| Formula | Symmetry | Theory | Remark | Result |
|---|---|---|---|---|
| tetragonal Mg₂SeS | I4̄2d | r2SCAN | signs depend on the cell's orientation | ions' part of the Pockels coefficient (r41) -0.68 pm/V; ions' part of the Pockels coefficient (r63) -0.67 pm/V |
| 15R-SiC | - | r2SCAN | signs depend on the cell's orientation | ions' part of the Pockels coefficient (r13) -0.27 pm/V; ions' part of the Pockels coefficient (r33) 0.68 pm/V; ions' part of the Pockels coefficient (r22) 0.07 pm/V |
| monoclinic GaSi₃C₃N | Pm | r2SCAN | signs depend on the cell's orientation | ions' part of the Pockels coefficient (r62) -0.21 pm/V; ions' part of the Pockels coefficient (r53) -0.24 pm/V; ions' part of the Pockels coefficient (r21) -0.37 pm/V; ions' part of the Pockels coefficient (r11) 0.73 pm/V; ions' part of the Pockels coefficient (r33) 0.01 pm/V; ions' part of the Pockels coefficient (r31) -0.42 pm/V |
| ZnSiN2 | I-42d | r2SCAN | signs depend on the cell's orientation | ions' part of the Pockels coefficient (r63) 0.28 pm/V |